Q: What does r2SCAN+rVV10 give for substitutional In on the Ge site in K2MnGeF6 (space group R-3, No. 148) (substitution level 1/4)?
A: The calculated widest gap near the Fermi level is 1.332 eV and the calculated gap between filled and empty levels is 0.638 eV.

Q: What does DFT (LDA) give for a neutral Mn antisite on the Hf site in MnHfF6 (space group Fm-3m, No. 225) (32 atoms per supercell) (remark: doubtful)?
A: The calculated widest gap near the Fermi level is 0.762 eV.

Q: What does HSE06+D3(BJ) give for a neutral As monovacancy (site 1 of 2) in AsTe2 (space group P21, No. 4) (36 atoms per supercell)?
A: The calculated widest gap near the Fermi level is 0.412 eV and the calculated gap between filled and empty levels is 0.000 eV.

Task: estimate the r2SCANh result for GaAl7N7As (space group Pm, No. 6).
Answer: calculated widest gap near the Fermi level 0.746 eV and calculated gap between filled and empty levels 0.746 eV